Simulation summary

Within BEEF-vdW on rescaled rev-vdW-DF2 geometries, I in place of one Si atom 1.5 Å below the Si-terminated IrSi(011) surface (axes b < a < c) (remark: the same calculation in rev-vdW-DF2 missed its lab check on pure metals; a whole plane shifted sideways, so it may depend on the slab's size; metastable, as the impurity lies over 1 eV lower away from the site) is found to have a substitution energy (I taken from gaseous HI minus ½ H2, Si returned to solid Si) of 3.72 eV.

Zn in place of one Al atom 4.2 Å below the Al/Ni-terminated NiAl(110) surface was studied in BEEF-vdW on rescaled rev-vdW-DF2 geometries (remark: the same calculation in rev-vdW-DF2 missed its lab check on pure metals), where its substitution energy (Zn taken from solid Zn, Al returned to solid Al) equals 0.79 eV.

Within RPBE on rescaled rev-vdW-DF2 geometries, one Mg atom replacing one Si atom 3.1 Å under the Si-terminated (011) face of PtSi (axes b < a < c) (remark: the same calculation in rev-vdW-DF2 missed its lab check on pure metals) is found to have a substitution energy (Mg taken from solid Mg, Si returned to solid Si) of -0.54 eV and a segregation energy (from the like site 5.1 Å deep, negative if this site is favored) of -0.12 eV.

Within BEEF-vdW on rescaled rev-vdW-DF2 geometries, Hf in place of one Si atom in the top plane of the Si-terminated NiSi2(111) surface (remark: the same calculation in rev-vdW-DF2 missed its lab check on pure metals) is found to have a substitution energy (Hf taken from solid Hf, Si returned to solid Si) of 0.55 eV and a segregation energy (from the like site 4.6 Å deep, negative if this site is favored) of 0.46 eV.

Within RPBE on rescaled rev-vdW-DF2 geometries, a single B_Ir defect on a site 0.7 Å under the stepped (211) surface of Ir (B relaxes off the site) (remark: the same calculation in rev-vdW-DF2 missed its lab check on pure metals) is found to have a substitution energy (B taken from gaseous BH3 minus 3/2 H2, Ir returned to solid Ir) of -0.22 eV and a segregation energy (from the like site 4.6 Å deep, negative if this site is favored) of -0.89 eV.

Within rev-vdW-DF2, the Zn_Mo defect 1.1 Å beneath the Si-terminated surface of tetragonal MoSi2(112) (Zn relaxes off the site) (remark: this method missed its lab check on pure metals; metastable, as a structure with a displaced host atom lies lower) is found to have a substitution energy (Zn taken from solid Zn, Mo returned to solid Mo) of 2.66 eV and a segregation energy (from the like site 5.0 Å deep, negative if this site is favored) of -0.66 eV.

substitutional Ge at a site 3.9 Å below the Pd(100) surface was studied in RPBE on rescaled rev-vdW-DF2 geometries (remark: the same calculation in rev-vdW-DF2 missed its lab check on pure metals), where its substitution energy (Ge taken from solid Ge, Pd returned to solid Pd) equals -1.64 eV.

substitutional Al at a site 4.0 Å below the Rh(110) surface was studied in RPBE on rescaled rev-vdW-DF2 geometries (remark: the same calculation in rev-vdW-DF2 missed its lab check on pure metals), where its substitution energy (Al taken from solid Al, Rh returned to solid Rh) equals -1.94 eV.